{"compound": "Ca1 Ga4 O8 Pb1", "space_group": "Imm2", "method": "r²SCAN", "electron density of states mass [m_e]": 1.9, "effective density of conduction states at 300 K [per cm³]": 6.6e+19, "distance to the next conduction band [eV]": 0.98, "hole mass [m_e]": 2.4, "hole density of states mass [m_e]": 3.4, "effective density of valence states at 300 K [per cm³]": 1.6e+20}
{"compound": "Li2CaPbCl6", "space_group": "R3", "method": "r²SCAN", "energy of formation [eV per atom]": -2.04}
{"compound": "Mg2NiAg", "space_group": "P4/mmm", "method": "r²SCAN", "states at the Fermi level [per eV per atom]": 0.34}
{"compound": "Ra₂MnCmO₆", "space_group": "Fm-3m", "method": "r2SCAN+U", "net moment [μB per formula unit]": 9, "magnetisation [T]": 0.71, "spin polarisation at Fermi level [%]": 100}